Simulation summary

- monoclinic HfO₂, Lu_Hf-Lu_Hf associate: HSE complex binding energy (EF at midgap, > 0 is attractive) -0.19 eV, complex binding energy (EF at the CBM, > 0 is attractive) -0.19 eV
- monoclinic ZrO₂ in P2₁/c, monoclinic, Hf_Zr-La_Zr associate: HSE (remark: the host may rearrange around La_Zr(+2)) complex binding energy (Hf_Zr⁰ + La_Zr⁺² ⇌ (Hf_Zr-La_Zr)⁺², > 0 is attractive) 0.02 eV
- monoclinic ordered Hf₀.₅Zr₀.₅O₂ in Pc, monoclinic, Al_Hf-C_O associate, ordered arrangement of the alloy atoms: HSE complex binding energy (EF at the CBM, > 0 is attractive) -0.27 eV, complex binding energy (neutral pair from neutral constituents, > 0 is attractive) 3.36 eV
- low quartz (SiO₂), Hf_Si-P_Si associate: PBE0 complex binding energy (Hf_Si⁰ + P_Si⁺¹ ⇌ (Hf_Si-P_Si)⁺¹, > 0 is attractive) 0.36 eV